We ran rev-vdW-DF2 on the elementary step cyclo[C(C(C)(CH3))CHCHC(CH2)CHCH]* + O* -> cyclo[C(C(C)(CH3))CHCHC(CH)CHCH]* + OH* on the Ru(10-11) surface and found that its length of the breaking C-H bond in the transition state is 1.46 angstrom, its transition-state H–O distance for the bond being formed is 1.28 angstrom, its magnitude of the imaginary frequency at the transition state in the rigid-slab approximation is 1674 1/cm, its q_ads(TS), net Bader charge is -1.79 e and its zero-point energy correction to the forward activation energy is -0.14 eV.